OH-terminated amorphous SiO₂ (4.1 OH nm⁻²), reaction O-H* + Hf(NMe2)4 → O-Hf(NMe2)3* + HNMe2 (Hf(NMe2)4 = tetrakis(dimethylamido)hafnium) at a full inhibitor layer of methanesulfonic acid (bound by MeSO3H + OH* → CH3SO3* + H2O; 3.4 per nm²), less one molecule per cell,, 1.45 nm² slab cell, gas phase at 10 Pa by transition-state theory on HSE06-D3(BJ)//r2SCAN+rVV10 (remark: not checked against measurements; an unconfirmed saddle; one patch of a glass that a learned potential made; the slab has a lower form; with estimated vibrations) → Arrhenius activation energy for reaction from the adsorbed state (250 °C) 0.12 eV, log10 of the rate constant from the adsorbed state in s⁻¹ at 250 °C 12.0, log10 of the reverse rate constant in s⁻¹ at 250 °C 10.3, log10 of the reaction probability per impingement at T = 250 °C -4.1
clean tungsten (110) surface, reaction Si2Cl6 → Si(SiCl3)Cl2* + Cl* at a full inhibitor layer of aniline (bound by aniline → C6H6N* + ½ H2; 2.0 per nm²), 1.48 nm² slab cell, gas phase at 10 Pa by transition-state theory on optB88-vdW//r2SCAN+rVV10 (remark: not checked against measurements; from a constrained structure, not a true saddle; other bonds change too; with estimated vibrations) → Arrhenius activation energy for reaction from the adsorbed state (400 °C) 0.18 eV, log10 of the rate constant from the adsorbed state in s⁻¹ at 400 °C 11.8, log10 of the reverse rate constant in s⁻¹ at 400 °C 12.7, base-10 logarithm of the per-site forward rate in s⁻¹ at 400 °C, assuming no reverse reaction 4.1
clean TiN (100) facet, reaction [C4H9S]* + ZrCl4 → Cl* + [C4H9S]ZrCl3* at a full inhibitor layer of butanethiol (bound by BuSH → C4H9S* + ½ H2; 5.6 per nm²), less one molecule per cell,, 1.78 nm² slab cell, gas phase at 10 Pa by transition-state theory on optB88-vdW//r2SCAN+rVV10 (remark: not checked against measurements; from a constrained structure, not a true saddle; its electronic state is in doubt; the reference layer relaxed to a lower form; with estimated vibrations) → Arrhenius activation energy for reaction from the adsorbed state (250 °C) 1.12 eV, log10 of the rate constant from the adsorbed state in s⁻¹ at 250 °C 0.4
amorphous Si3N4 with 4.3 NH2 and 4.3 NH per nm², reaction [C4H7O2]* + Ru(tmm)(CO)3 → [C4H7O2]Ru(tmm)(CO)2* + CO (Ru(tmm)(CO)3 = tricarbonyl(trimethylenemethane)ruthenium) at a full inhibitor layer of butanoic acid (bound by nPrCOOH + NH2* → C4H7O2* + NH3; 4.3 per nm²), 1.16 nm² cell, gas at 10 Pa by transition-state theory on HSE06-D3(BJ)//r2SCAN+rVV10 (remark: not checked against measurements; its edge-sharing tetrahedra may be unusually reactive; one patch of a glass that a learned potential made; the slab has a lower form; with estimated vibrations) → Arrhenius activation energy for reaction from the adsorbed state (250 °C) 2.43 eV, log10 of the rate constant from the adsorbed state in s⁻¹ at 250 °C -9.9, log10 of the reverse rate constant in s⁻¹ at 250 °C 11.9, log10 of the reaction probability per impingement at T = 250 °C -22.5
OH-terminated amorphous TiO₂ (4.1 OH nm⁻²), reaction O-H* + HfCl4 → O-HfCl3* + HCl at a full inhibitor layer of trimethoxy(propyl)silane (bound by Si(nPr)(OMe)3 + H* → SiC5H13O2* + CH4O; 2.0 per nm²), 1.46 nm² slab cell, gas phase at 10 Pa by transition-state theory on r2SCAN+rVV10 (remark: not checked against measurements; from a constrained structure, not a true saddle; one patch of a glass that a learned potential made; the rate leaves out the wait in a deeper state, so may be far too fast; the top may be a constrained point on the way into the layer; with estimated vibrations) → Arrhenius activation energy for reaction from the adsorbed state (250 °C) 1.00 eV, log10(ν / s⁻¹) of the reaction out of the adsorbed state at 250 °C 13.5, log10 of the rate constant from the adsorbed state in s⁻¹ at 250 °C 3.8, log10 of the reaction probability per impingement at T = 250 °C -1.0
OH-terminated amorphous Al₂O₃ (7.2 OH nm⁻²), reaction Mo(cht)(CO)3 → Mo(cht)(CO)2* + CO (Mo(cht)(CO)3 = tricarbonyl(cycloheptatriene)molybdenum) at a full inhibitor layer of (dimethylamino)trimethylsilane (bound by SiMe3(NMe2) + H* → SiC3H9* + C2H7N; 2.7 per nm²), 1.11 nm² slab cell, gas phase at 10 Pa by transition-state theory on optB88-vdW//r2SCAN+rVV10 (remark: not checked against measurements; a spectator ligand has slipped on or left its metal; one patch of a glass that a learned potential made; the slab has a lower form; with estimated vibrations) → Arrhenius activation energy for reaction from the adsorbed state (250 °C) 2.32 eV, log10 of the rate constant from the adsorbed state in s⁻¹ at 250 °C -10.5, log10 of the reverse rate constant in s⁻¹ at 250 °C 8.6, log10 of the reaction probability per impingement at T = 250 °C -19.8
clean ruthenium (0001) surface, reaction [CH3O3S]* + HfCl4 → Cl* + [CH3O3S]HfCl3* at a full inhibitor layer of methanesulfonic acid (bound by MeSO3H → CH3SO3* + ½ H2; 5.7 per nm²), 1.57 nm² slab cell, gas phase at 10 Pa by transition-state theory on r2SCAN+rVV10 (remark: not checked against measurements; from a constrained structure, not a true saddle; the top may be a constrained point on the way into the layer; with estimated vibrations) → Arrhenius activation energy for reaction from the adsorbed state (250 °C) 1.48 eV, log10(ν / s⁻¹) of the reaction out of the adsorbed state at 250 °C 12.6, log10 of the rate constant from the adsorbed state in s⁻¹ at 250 °C -1.7, log10 of the reverse rate constant in s⁻¹ at 250 °C 4.8, base-10 logarithm of the per-site forward rate in s⁻¹ at 250 °C, assuming no reverse reaction -1.7
clean molybdenum (110) surface, reaction [C4H10O3P]* + Ru(tmm)(CO)3 → [C4H10O3P]Ru(tmm)(CO)2* + CO (Ru(tmm)(CO)3 = tricarbonyl(trimethylenemethane)ruthenium) at a full inhibitor layer of butylphosphonic acid (bound by BuPO3H2 → PC4H10O3* + ½ H2; 5.9 per nm²), 1.54 nm² slab cell, gas phase at 10 Pa by transition-state theory on r2SCAN+rVV10 (remark: not checked against measurements; from a constrained structure, not a true saddle; with estimated vibrations) → Arrhenius activation energy for reaction from the adsorbed state (250 °C) 7.44 eV, log10(ν / s⁻¹) of the reaction out of the adsorbed state at 250 °C 10.8, log10 of the rate constant from the adsorbed state in s⁻¹ at 250 °C -60.8, log10 of the reaction probability per impingement at T = 250 °C -75.9
OH-terminated amorphous HfO₂ (6.7 OH nm⁻²), reaction O-H* + Hf(NMe2)4 → O-Hf(NMe2)3* + HNMe2 (Hf(NMe2)4 = tetrakis(dimethylamido)hafnium) at a full inhibitor layer of hexamethyldisilazane (bound by SiMe3(NHSiMe3) + H* → SiC3H9* + SiC3H11N; 2.5 per nm²), 1.19 nm² slab cell, gas phase at 10 Pa by transition-state theory on r2SCAN+rVV10 (remark: not checked against measurements; one patch of a glass that a learned potential made; the top may be a constrained point on the way into the layer; with estimated vibrations) → Arrhenius activation energy for reaction from the adsorbed state (250 °C) 1.47 eV, log10(ν / s⁻¹) of the reaction out of the adsorbed state at 250 °C 9.8, log10 of the rate constant from the adsorbed state in s⁻¹ at 250 °C -4.3, log10 of the reaction probability per impingement at T = 250 °C -16.7
H-terminated Si(100)-(2×1), one H per surface dimer atom, reaction Si-H* + HfCp(OMe)3 → Si-OMe* + HfH(C5H5)(OMe)2 (HfCp(OMe)3 = (cyclopentadienyl)trimethoxohafnium), 1.18 nm² slab cell, gas phase at 10 Pa by transition-state theory on rev-vdW-DF2//r2SCAN+rVV10 (remark: this method missed its lab check on sticking probabilities; the saddle covers only part of the step) → Arrhenius activation energy for reaction from the adsorbed state (250 °C) 0.67 eV, log10 of the rate constant from the adsorbed state in s⁻¹ at 250 °C 5.0, log10 of the reverse rate constant in s⁻¹ at 250 °C 10.3, log10 of the reaction probability per impingement at T = 250 °C -10.3
bare Cu(111), reaction Hf(NMe2)4 → C8H23HfN4* + H* (by C-H scission; Hf(NMe2)4 = tetrakis(dimethylamido)hafnium) at a full inhibitor layer of acetic acid (bound by AcOH → C2H3O2* + ½ H2; 6.7 per nm²), less one molecule per cell,, 1.48 nm² cell, gas at 10 Pa by transition-state theory on r2SCAN+rVV10 (remark: not checked against measurements; with estimated vibrations) → Arrhenius activation energy for reaction from the adsorbed state (250 °C) 1.11 eV, log10(ν / s⁻¹) of the reaction out of the adsorbed state at 250 °C 9.9, log10 of the rate constant from the adsorbed state in s⁻¹ at 250 °C -0.8, log10 of the reaction probability per impingement at T = 250 °C -12.4